DFT results

Formula & Case & Method & Remark & Isotropic ²⁹Si hyperfine coupling a [MHz] & Axial ²⁹Si hyperfine coupling b (A∥ = a + 2b) [MHz] \\
\hline
silicon-I & Ta_Si defect, charge 0, spin 1/2, about D2d symmetry, nucleus: Si with 4 Si at 2.36 Å, 8.04 Å from the atom with the most spin, mean of 8 alike & r²SCAN on HSE06 geometries & the isotropic part lacks core polarization & -1.77 & -0.08 \\